{"compound": "Zr5AlSb3", "space_group": "P63/mcm", "system": "(0001) surface", "method": "DFT (r2SCAN)", "surface energy per unit area [J/m²]": 1.48}